At the RPBE ΔSCF on r2SCAN+rVV10 geometries level, a B atom (in B2H5; bonded to 3 H and B, and to 2 Mo of the surface) of reacted B2H6 (split into B2H5 (on Mo) and H (on Mo)) on bare Mo(110) (coverage 0.89 per nm²) (remark: its lab check passed, but had no case like this; other products may be lower) shows a BE(B 1s) relative to the Fermi edge with single-line experimental calibration of 189.02 eV.
At the r2SCAN on HSE06 geometries level, a substitutional Si impurity at the Zr site in monoclinic zirconium oxide in P21/c (charge +1, spin 1/2, about C1 symmetry, nucleus: Zr with 7 O at 2.04 to 2.30 Å, 3.51 Å from the atom with the most spin) (remark: the isotropic part is numerically unsure by about 3 MHz; the isotropic part lacks core polarization; in a test radical the isotropic part was over 25% off the all-electron value) shows a ⁹¹Zr isotropic hyperfine coupling constant of 3.25 MHz.
According to optB88-vdW//rev-vdW-DF2, chain-C6 adsorbed on Si-terminated PtSi(011) (axes b < a < c) (chain-C6: a chain of bare carbon atoms) (remark: the same calculation in rev-vdW-DF2 missed its lab check) has a formation energy referenced to gas-phase CH4 and H2 of 11.69 eV.
According to transition-state theory on r2SCAN+rVV10, the reaction Si3H8(g) + H* → SiH3* + Si2H6(g) (exchange with a surface group; the molecule's Si atom gives one of its own H atoms to the leaving group, and takes the surface's) at a surface Si atom at a step's edge on H-terminated Si(001)-(2×1) with nonrebonded SB steps (A = 4.73 nm² per surface cell) (remark: not checked against measurements) has a log10 of the surface reaction rate constant in s⁻¹, starting from the adsorbed state, at 800 °C of 4.8.
According to HSE06 on r2SCAN geometries, an O atom (bonded to 1 In and 2 Ga; 3.31 Å from the defect) at interstitial H (charge +1; as a hydroxyl; nearest metals Ga at 2.5 Å, Ga at 2.6 Å, In at 2.7 Å, Ga at 2.7 Å and In at 2.9 Å) in non-crystalline In-Ga oxide of metal composition In:Ga = 1:2 (remark: such values missed their lab check; a learned potential made the glass; includes a lasting rearrangement of the glass) has a ¹⁷O C_Q of 5.68 MHz.
At the ωB97M-V//ωB97X-D3(BJ) level, the gas-phase dissociative ionization e⁻ + Sn(NMe2)2 → Sn(NMe2) + NMe2⁺ + 2 e⁻ (remark: not checked against measurements; a ground state's spin is unsure; the ion is taken intact, though it has a lower isomer) shows a thermodynamic threshold (T = 0 K) of 11.34 eV.
At the CCSD(T)//PBE0-D3(BJ) level, the gas-phase reaction TaF4(OiPr) → TaF4(OH) + propene (remark: not checked against measurements) shows an enthalpy change of the reaction at 298 K of 80.5 kJ/mol.
At the r2SCAN on r2SCAN+rVV10 geometries level, a surface Ni atom (bonded to 6 Al and 3 Ni, and to 2 N of the adsorbate; 0.1 Å below the adsorbate-free surface's top heavy atom) beside intact adsorbed N2O on bare (110) face of NiAl (adsorbed at an areal density of 1.08/nm²) (remark: at best metastable, as a reacted form is lower) shows a ground-state partial charge on Ni from Bader analysis of -1.08 e and a Q_Bader of Ni (final state, incl. core-hole charge) of -0.47 e.
According to PBEsol ΔSCF on r2SCAN+rVV10 geometries, a Hf atom (bonded to 4 N, and to 2 O of the surface) of intact adsorbed Hf(NMe2)4 on hydroxylated m-HfO2(-111) with terminal and bridging OH coverages of 2.3 and 2.3 nm⁻² (adsorbed at an areal density of 0.76/nm²) (remark: its lab check passed, but had no case like this; at best metastable, as a reacted form is lower; less sure for a transition metal in a compound) has a XPS chemical shift of Hf 4f7/2 from the substrate component of -0.38 eV.
According to RPBE ΔSCF on r2SCAN+rVV10 geometries, an O atom (bonded to H and C, and to W of the surface) of intact adsorbed BuOH on clean W(110) surface (adsorbed at an areal density of 0.88/nm²) (remark: not checked against measurements) has a core-level O 1s binding-energy shift (relative to O bonded to H and C in gaseous BuOH, after adding the adsorbate-free surface's work function) of -0.42 eV.
According to DFT-r2SCAN, a substitutional Al impurity at the B site in tantalum diboride in P6/mmm (remark: not checked against measurements; the ideal crystal is unstable in this method) has an Al impurity formation energy, referenced to bulk Al and bulk B of 4.03 eV.
According to r2SCAN+rVV10//rev-vdW-DF2, Ta(CH3OH)(CH3O)(NH) adsorbed on the N-terminated (10-11) surface of ε-TaN (remark: the same calculation in rev-vdW-DF2 missed its lab check) has an E_form (ref. Ta(s), CH4(g), H2O(g), NH3(g), H2(g)) of -1.96 eV.
At the DFT-r2SCAN level, nitrogen substituting for oxygen in amorphous indium zinc oxide with In:Zn = 1:2 (at an O site with original Zn–O bonds of 1.95 and 2.03 Å and In–O bonds of 2.12 and 2.51 Å) (remark: a learned potential made the glass; not checked against measurements, and a related check on crystals missed; a single hole may be bound too weakly; one site in one model) shows a (0/-) CTL below the CBM of 0.14 eV and a (0/-) CTL above the VBM of 0.97 eV.
At the r2SCAN+rVV10//PBE0-D3(BJ) level, the gas-phase reaction Al(CH3CH(CH2)CH3)2I → Al(CH3CH(CH2)CH3)(CH3)I + CH3CHCH2 (remark: the same calculation in ωB97M-V missed its lab check on main-group barriers) shows an enthalpy barrier at 298 K for one step of 125.8 kJ/mol.
At the rev-vdW-DF2 level, the reaction NH2* → NH* + H* on Ir(111) precovered with 7.8 NH per nm² (1.03 nm² cell) (remark: not checked against measurements) shows a ΔE_rxn (species adsorbed separately) of 0.38 eV.
According to transition-state theory on optB88-vdW//r2SCAN+rVV10, the reaction O-H* + AlMe2(OiPr) → O-AlMe2* + iPrOH (AlMe2(OiPr) = isopropoxodimethylaluminium) at a full inhibitor layer of (dimethylamino)trimethylsilane (bound by SiMe3(NMe2) + H* → SiC3H9* + C2H7N; 2.8 per nm²) on amorphous SiO2 with 4.1 OH per nm² (1.45 nm² cell, gas at 10 Pa) (remark: not checked against measurements; one patch of a glass that a learned potential made; the slab has a lower form; with estimated vibrations) has an Arrhenius activation energy of the reaction from the adsorbed state at 250 °C of 0.73 eV, a lg(k/s⁻¹) for the reaction starting from the adsorbed state, 250 °C of 2.0, a log10 of the reverse rate constant in s⁻¹ at 250 °C of 5.4 and a log10 of the reaction probability at 250 °C of -8.9.
At the scalar-relativistic ωB97M-V level, a pair of neutral Ag and In atoms in vacuum (lowest state found, E(AB) − E(A) − E(B)) (remark: not checked against measurements) shows an interaction energy ΔE_int at 0.8 Å of 640.9 eV, an interaction energy ΔE_int at 0.9 Å of 404.1 eV, an interaction energy ΔE_int at 1 Å of 261.2 eV, an interaction energy ΔE_int at 1.1 Å of 171.3 eV, an interaction energy ΔE_int at 1.2 Å of 112.8 eV and an interaction energy ΔE_int at 1.3 Å of 73.56 eV.
At the DFT-HSE06 level, N in an interstitial position in alpha-aluminum trifluoride in R-3c (remark: a lower state may be missing; this method missed its lab check on levels) shows a zero-phonon energy for hole capture at a centre of charge -1 of 7.01 eV, a d_FC (hole capture, initial charge state -1) of 1.83 eV, an average phonon energy for hole capture in charge state -1 of 93 meV, a lower bound on the HR factor for hole capture at charge -1 of 19.7, a classical activation barrier to radiationless hole capture at a centre of charge -1 of 3.66 eV and a luminescence peak if a centre of charge -1 captures a hole radiatively of 5.18 eV.
At the ωB97M-V//ωB97X-D3(BJ) level, the gas-phase ion-pair formation e⁻ + AlMe(SMe) → Al(SMe)⁺ + CH3⁻ + e⁻ (remark: not checked against measurements) shows a thermodynamic threshold (T = 0 K) of 9.79 eV.
At the DFT-PBEsol level, SrTiO3 (perovskite, 4 f.u. cell, 1 Zr in place of Ti) ((001) layer biaxially strained by +1%, P1 space group, pseudocubic a axis no longer than b) (remark: the same calculation in r2SCAN+rVV10 missed its lab check; for one orientation of the dopants; the cell is polar, so this may be a frozen ferroelectric's response; r2SCAN+rVV10 missed a lab check of how strain shifts anatase's soft mode; omits the quantum motion that keeps real SrTiO3 non-polar) shows a soft TO mode frequency for E ∥ a of 155 1/cm, a frequency of the b-polarised soft phonon of 52 1/cm, an ω_soft (E ∥ c) of 150 1/cm, a fraction of the a-axis ionic permittivity due to the soft mode of 0.14, a fractional soft-mode contribution to ε_ion along b of 0.15 and a relative contribution of the soft mode to the lattice dielectric constant along c of 0.10.
At the ωB97X-D3(BJ) level, the product complex of the gas-phase ligand exchange Cu(acac)2 + AlH(CH3)2 → CuH(acac) + Al(acac)(CH3)2 (doublet; acac: acetylacetonate) shows a ΔS(298 K, 1 bar) relative to separated reactants of -185.8 J/(mol K), an O–Al bond length (additional bond between the reactants) of 2.10 angstrom, a Mayer bond order (MBO) of the additional O–Al bond linking the reactants of 0.29, a Hirshfeld group charge Q of the atoms originating from the first reactant of 0.28 e and a sum of atomic spin populations over the first reactant of 0.81.
At the DFT-r2SCAN level, Mo solute atom at the [1-10]-axis Σ11 symmetric tilt CSL boundary on the (113) plane of fcc Cu (solute coverage of one atom per 0.85 nm²) (remark: this method missed its lab check) shows a minimum segregation energy over all sites, relative to a substitutional site in bulk Cu (negative if bound) of -0.19 eV.
According to r2SCAN+rVV10//rev-vdW-DF2, the reaction C2H5* → C2H4* + H* on Ni-terminated δ-Ni2Si(100) (axes b < a < c) (remark: not checked against measurements) has a ΔE_rxn (species adsorbed separately) of -0.14 eV.
At the r2SCAN+rVV10 level, wurtzite Al0.83Sc0.17N with Ga on 8.33% of the cation sites (stress-free, one quasi-random Al36Sc8Ga4N48 cell) shows a mean q_B(Al) of 2.50 e, a mean q_B(Ga) of 1.64 e, a mean q_B(Sc) of 1.89 e and a mean q_B(N) of -2.32 e.
According to HSE06 on r2SCAN geometries, an O atom (bonded to 1 Ga and 3 Zn; 2.90 Å from the defect) at interstitial H (charge +1; as a hydroxyl; nearest metals Zn at 2.4 Å, In at 2.4 Å, Zn at 2.5 Å, Zn at 2.7 Å and Zn at 2.7 Å) in In-Ga-Zn oxide (amorphous, 1:3:2 metal atomic ratio) (remark: such values missed their lab check; a learned potential made the glass) has a ¹⁷O C_Q of -3.19 MHz.
According to DFT-HSE06, oxygen vacancy with incorporated hydrogen near the interface between amorphous HfO2 and the amorphous In3GaZn2O8 beneath it (0.5 Å from interface 2 on the amorphous In3GaZn2O8 side) (remark: one site in one model; the passivant doesn't stay bonded at the defect) has a net magnetic moment (spin only) in charge state +3 of 0.00 μ_B, a nearest-neighbor distance of the H atom, to O, charge state +3 of 0.992 angstrom and an IAO atomic charge of H for the defect in charge state +3 of 0.37 e.
At the r2SCAN with HSE06 band edges level, a substitutional As impurity at the O site in ordered Hf0.5Zr0.5O2 in P21 (ordered alloy, substitution at a 2a site surrounded by 2 zirconium, 1 hafnium and 1 oxygen atoms, on average 2.21 Å away) (remark: a charge may not be stable; this method missed its lab check on levels) shows a zero-phonon energy for hole capture at a centre of charge -1 of 3.29 eV, a d_FC (hole capture, initial charge state -1) of 0.89 eV, an average phonon energy for hole capture in charge state -1 of 58 meV, a lower bound on the HR factor for hole capture at charge -1 of 15.4, a classical activation barrier to radiationless hole capture at a centre of charge -1 of 1.61 eV and an emission linewidth at 300 K for hole capture by the -1 charge state of 0.60 eV.
According to DFT-HSE06, a near-interface As vacancy at Al2O3 on cation-terminated In0.5Ga0.5As(001) ((2 Ga, 2 In)-coordinated site in In0.5Ga0.5As, d = 7.9 Å from interface 2, lower cation-terminated (001) face in contact with Al2O3) (remark: one site in one model; one charge is only metastable; the defect moves or rebonds away from this site; not converged with the cell's size; this method missed its lab check) has a Fermi level position above the In0.5Ga0.5As VBM where the stable charge state changes between -1 and -3 of 1.05 eV, a CTL (-1/-3) depth below the In0.5Ga0.5As CBM of -0.53 eV, a thermodynamic transition level ε(-1/-3) relative to the valence band maximum of amorphous Al2O3 of 2.94 eV and a depth of the (-1/-3) defect level below the conduction band edge of amorphous Al2O3 of 2.50 eV.
According to a mean-field microkinetic model on RPBE//rev-vdW-DF2 (worse than guessing on published processes), Rh deposition on Rh(111) by thermal ALD with sequential exposures to the amidinate Rh(Me-amd)(CO)2 and to NH3 (doses: 10 Pa for 2 s then 100 Pa for 10 s, with 5 s purges, Me-amd: N,N'-dimethylacetamidinate) (remark: this model missed its lab check; the model has no sink for the precursor's carbon, so any that stays limits growth; no sign that the precursor is stable; near this end, growth that counts as self-limited may still rise with the dose) has a top of the ALD temperature window over a 50 to 400 °C sweep of 225 °C.
At the DFT-r2SCAN level, N on O's site next to a vacancy of O in cubic Y2O3 in Ia-3 (charge +1) (remark: such values missed their lab check, which had only other elements) shows an initial-state Y 3d core-level binding energy shift relative to the pristine crystal for an atom 1.8 Å from the defect center of -0.17 eV, an initial-state Y 3d core-level binding-energy shift relative to the perfect crystal, averaged over 2 atoms 3.0 Å from the defect center of -0.11 eV, an initial-state Y 3d core-level binding-energy shift relative to the perfect crystal, averaged over 2 atoms 3.1 Å from the defect center of 0.54 eV, an Y 3d binding energy shift from the defect-free crystal in the initial-state approximation, for one atom 3.8 Å from the defect centre (lower value of 2 site types at this distance) of 0.15 eV and an initial-state Y 3d core-level shift (CLS, binding-energy scale) from pristine bulk for one atom in the shell 3.8 Å from the defect center, higher in value of the shell's 2 site classes of 0.37 eV.
At the B3LYP-D4/C-PCM level, the third transition state in the aqueous cleavage of the Si-Si bond of SiH(OH)-SiH2 in the ring SiH(OH)(SiH2)3 (a cluster model of amorphous silicon) by HF (3 further explicit waters, etchant at 1 mol/L, associative path; at this point: H transfer) shows a Si–Si distance to the leaving group of 4.260 angstrom and a magnitude of the imaginary wavenumber of 811 1/cm.
At the DFT-r2SCAN level, a substitutional Re impurity at the Ti site in rock-salt titanium monocarbide (remark: not checked against measurements) shows a relaxation volume of -1.7 Å^3, a slope of the defect formation energy versus biaxial strain in the (001) plane (tensile positive) of 42 meV/% and a formation energy change per unit tensile strain under [100] uniaxial stress of 17 meV/%.